DFT-r2SCAN gives Mo4W3Ta (space group Pmmm, #47) (+0.75% (100) biaxial strain) a volume per atom of 16.1 Å3/atom.
SevenNet-l3i5 (machine-learned potential) predicts that MgRuIrSn (space group Imm2) has a volume per atom of 16.0 Å3/atom.
SevenNet-l3i5 (machine-learned potential) gives RbAsCl3F (space group P1, #1) (-3% (001) biaxial strain) (remark: doubtful: it relaxed to a cell whose proportions differ from the given one's by over 8%) a volume per atom of 30.5 Å3/atom.
r²SCAN+rVV10 predicts that Ba4PBiO (space group I4mm, #107) has a volume per atom of 34.6 Å3/atom.